DFT results

- Rh6SrGeAs3 (space group P-6m2, No. 187), substitutional P on the As site (P_As), 1 out of 9: optB88-vdW density of states within about 0.4 eV of the Fermi level 0.471 states/eV per atom